First-principles data

* α-cristobalite SiO2(101) with 4.9 single silanols per nm², C atom (in C4H11O2Si; bonded to 2 H, C and Si) of the adsorbed product of the step O-Si(nPr)(OMe)2* + H2O → O-Si(nPr)(OH)(OMe)* + MeOH (earlier: Si(nPr)(OMe)3 binds at O-H and loses OMe as MeOH), coverage 0.61 per nm²: HSE06 ΔSCF on r2SCAN+rVV10 geometries (remark: not checked against measurements; the product may have lower forms) core-level C 1s binding-energy shift (relative to C bonded to 2 H, C and Si in gaseous Si(nPr)(OMe)3) 0.23 eV
* Ru(0001), with a quarter layer of O in hcp hollows (2×2), C atom (bonded to 3 H and N; one of 8 alike) of intact adsorbed Mo(NMe2)4, coverage 0.99 per nm²: PBEsol ΔSCF on r2SCAN+rVV10 geometries (remark: not checked against measurements; partly dissociated, with a bond stretched by over 18%) core-level C 1s binding-energy shift (relative to C bonded to 3 H and N in gaseous Mo(NMe2)4, after adding the adsorbate-free surface's work function) -0.34 eV